Calculated properties

ordered Sc₀.₅Al₀.₅N (space group P3m1), Ge_Al (site 1 of 2), 1 in 8
functional: DFT-LDA
remark: doubtful: it includes the strain energy of another functional's geometry
substitution energy: 4.02 eV

intermetallic Mn₂Hg₅ (space group P4/mbm), (100) slab, 14.6 Å film
functional: r²SCAN+rVV10
remark: doubtful: it includes the strain energy of another functional's geometry
γ_surf: 0.76 J m-2

In7GaSe6S2 (space group Pm), P substituting for S (site 2 of 2), 1 in 4
functional: r²SCAN+D3(BJ)
substitution energy: 2.15 eV

SrMgGa4 (space group P-6m2), (11-20) surface, 4.4 Å film
functional: HISS
WF: 3.76 eV

BeZnTe2 (space group Pna21), (010) surface, 16.5 Å film
functional: PBEsol+U
CBM depth below vacuum: 3.26 eV

hafnium zirconium titanium telluride (Hf₂ZrTiTe₈) (space group C2/m), sheet, 1 layer
functional: PET-OMat-S (machine-learned potential)
remark: doubtful: it includes the strain energy of another functional's geometry
E_form: -0.81 eV per atom

Hf3Zr5N8 (space group P-1)
functional: r²SCAN
cell parameter a: 3.222 Å
b lattice parameter: 5.604 Å
c: 10.70 Å

intermetallic La₂PdNiCu (space group P2₁/m), (110) slab, 14.1 Å film
functional: HSEsol
WF: 2.84 eV

intermetallic Au₃SnBi₃, (10-11) film, about 14 Å thick (on the ordered crystal's own axes)
functional: HSE
density of electronic states g(E) within roughly 0.2 eV on either side of the Fermi level: 0.343 states/eV per atom

Bi4SSe5 (space group Cm)
functional: PET-MAD-S 1.6+D3(BJ) (machine-learned potential)
B0: 34 GPa

Br₅Cs₂MoO (space group I4mm), F_O, 1 in 4
functional: SCAN0
cell spin magnetic moment: 5 Bohr magnetons

rubidium thallium iodide (RbTlI₂) (space group R3̄m), (101̄0) slab, 4.3 Å film
functional: r²SCAN
mean nearest-neighbor separation: 3.349 Å
separation of the film's two opposite outermost atomic planes: 4.399 Å
shortest nearest-neighbor distance: 3.111 Å